DFT results

We ran PBE on the potassium lithium gold sulfide KLiAu2S2 (No. 38) ((001) plane strained biaxially by +0.8%) and found that its atomic volume is 27 Å3/atom.